DFT results

the reaction Al(CH3CH(CH2)CH3)3I* → Al(CH3CH(CH2)CH3)3* + I* on Al-terminated γ-TiAl(110) was studied in r²SCAN+rVV10//rev-vdW-DF2 (remark: this method puts whole depositions too far uphill; the slab's lower magnetic state isn't used), where its reaction energy (each species adsorbed separately) equals -0.10 eV.
Within HISS + transition-state theory with a kT/h prefactor, near-interfacial V_O in an amorphous Al2O3/InGaZnO4 bilayer, both layers amorphous (1.6 Å into the amorphous InGaZnO4 from interface 2, total charge +1, reaction: H in the O vacancy → the vacancy + H on a nearby anion) (remark: one path at one site in one model; not checked against measurements) is found to have a log10 of the zero-point-corrected forward rate per second (at 125 °C) of -9.2 and a log10 of the zero-point-corrected forward rate per second (at 400 °C) of 0.1.
A H_i center in alpha-aluminum(III) oxide (N↑ − N↓ equivalent to 1 μB at q = 0 and 0 μB at q = -1) was studied in HISS (remark: one charge is never the lowest (negative U); such values missed their lab check), where its relaxation energy (charge 0, from the geometry of charge -1) equals 2.73 eV, its Huang Rhys factor (charge 0, from the geometry of charge -1) equals 47, its effective phonon energy (charge 0, along the 0/-1 configuration coordinate) equals 54 meV, its relaxation energy (charge -1, from the geometry of charge 0) equals 2.64 eV, its Huang Rhys factor (charge -1, from the geometry of charge 0) equals 45 and its effective phonon energy (charge -1, along the 0/-1 configuration coordinate) equals 55 meV.
Within optB88-vdW//r²SCAN+rVV10, the reaction RuCp2 → C10H9Ru* + H* (by C-H scission; RuCp2 = bis(cyclopentadienyl)ruthenium) on bare Mo(110) (1.12 nm² cell) (remark: not checked against measurements) is found to have a reaction energy (from the separated reactants to the adsorbed products) of -3.71 eV.
Within PBEsol on HSE06 geometries, the N_O-F_O complex in monoclinic gallium sesquioxide (charge +1, spin 1/2, on the O site with 3 Ga at a mean 1.91 Å and the O site with 3 Ga at a mean 1.87 Å, about C1 symmetry, nucleus: Ga with 4 O at 1.83 to 1.89 Å, 3.41 Å from the atom with the most spin) is found to have a quadrupole coupling eQVzz/h of ⁶⁹Ga of 19.0 MHz and a net spin on the atom (in its Voronoi cell) of -0.001 electrons.
an isolated system of one neutral gallium atom and one neutral strontium atom (most stable electronic state found within the spin-unrestricted approach) was studied in scalar-relativistic r²SCAN, where its net number of unpaired spins (0.25 Å apart) equals 3, its net number of unpaired spins (0.3 Å apart) equals 1, its net number of unpaired spins (0.35 Å apart) equals 1, its net number of unpaired spins (0.4 Å apart) equals 1, its net number of unpaired spins (0.45 Å apart) equals 1 and its net number of unpaired spins (0.5 Å apart) equals 1.
an isolated pair of neutral Ge and Sn atoms (lowest electronic state found, relative to the separate atoms) was studied in scalar-relativistic ωB97M-V (remark: not checked against measurements), where its interaction energy (0.3 Å apart) equals 9711.8 eV, its interaction energy (0.35 Å apart) equals 6535.7 eV, its interaction energy (0.4 Å apart) equals 4613.9 eV, its interaction energy (0.45 Å apart) equals 3271.3 eV, its interaction energy (0.5 Å apart) equals 2332.4 eV and its interaction energy (0.6 Å apart) equals 1283.8 eV.
Within PBEsol, the band of the symmetric Si-H stretch of SiH2 bonded to Cl and Ge (one mode per cell) at the reacting site after the step SiH2Cl2(g) → SiH2Cl* + Cl* (at two bonded surface atoms (bare Ge and bare Ge)) on otherwise H-terminated Si(110) (A_cell = 1.3 nm²) (remark: the product may have lower forms) is found to have a harmonic wavenumber of 2141 cm-1.
Within r²SCAN+rVV10, In-doped layered hexagonal GaN (33.3% of cation sites, layers held flat) (in-plane lattice fixed to that of wurtzite (0001) at -3% biaxial strain, one Ga32In16N48 special quasirandom structure) is found to have an effective coordination number of Ga of 3.2, a mean bond length of Ga of 1.861 Å, an effective coordination number of In of 3.7, a mean bond length of In of 2.097 Å, an effective coordination number of N of 3.0 and a mean bond length of N of 1.908 Å.
interstitial H in a-InGaZnO4 at a reduced density of 5.24 g/cm³ (charge state -1, H bonded to two In atoms (1.85 and 2.12 Å), closest O 2.62 Å away from H) was studied in r2SCAN (remark: a learned potential made the glass; this method's wavenumbers just missed their lab check), where its highest harmonic wavenumber of H equals 1427 cm-1 and its Bader charge of H equals -0.45 e.
Within optB88-vdW//rev-vdW-DF2, the reaction CH2N* → CH2* + N* on Si-terminated C54-TiSi2(111) (remark: not checked against measurements) is found to have a reaction energy (each species adsorbed separately) of -0.71 eV.
Within r2SCAN, an O atom (bonded to 4 In; 2.58 Å from the defect) at interstitial H (charge -1; as H on metal; nearest metals In at 1.9 Å, In at 2.0 Å, Ga at 2.8 Å, In at 3.0 Å and In at 3.1 Å) in amorphous In-Ga-Zn oxide (In:Ga:Zn = 4:1:1) (remark: such values missed their lab check; a learned potential made the glass; usually not the lowest form at this charge) is found to have a quadrupole coupling C_Q of ¹⁷O of 1.58 MHz and a field-gradient asymmetry η of 0.88.
Within r²SCAN+rVV10, Eu-doped m-HfO2 (P21/c), 12.5 cat% Eu, with 3.12% compensating O vacancies (fully relaxed Hf28Eu4O62 supercell, one special quasi-random structure) is found to have a mean static permittivity (at fixed strain) of 17.4, a lowest principal static permittivity (at fixed strain) of 14.9, a middle principal static permittivity (at fixed strain) of 17.9 and a highest principal static permittivity (at fixed strain) of 19.3.
Within DD-PBE0 + transition-state theory with r²SCAN prefactors, oxygen vacancy in 2:1:1 amorphous In-Ga-Zn oxide (In:Ga:Zn cation ratio) (remark: a learned potential made the glass; not checked against measurements) is found to have a standard deviation over samples of the activation energy of the defect's diffusivity (charge +2, 100 to 400 °C) of 0.22 eV.
Si diffusion via vacancies in cubic titanium(IV) carbide (TiC) (space group Fm-3m, No. 225) (on the C sublattice, in a pair with one C vacancy) was studied in PBEsol on r²SCAN geometries (remark: not checked against measurements; activation energies built on it missed their lab check), where its migration barrier (in all three dimensions) equals 2.18 eV and its top of the highest hop in which the guest moves (above the lowest guest-vacancy pair) equals 1.50 eV.
A surface Ir atom (bonded to 9 Ir, and to O of the adsorbate; 1.2 Å below the adsorbate-free surface's top heavy atom; one of 2 alike) beside intact adsorbed hexafluoroacetylacetone (enol) on Ir(111), with a quarter layer of O in fcc hollows (2×2) (coverage 0.98 per nm²) was studied in r²SCAN on r²SCAN+rVV10 geometries (remark: a bond of the surface opens), where its Bader charge of Ir (ground state) equals 0.17 e, its Bader charge of Ir (with the core hole, counting its charge) equals 0.00 e and its range of the initial-state Ir 4f7/2 shifts over the like atoms (highest less lowest) equals 0.26 eV.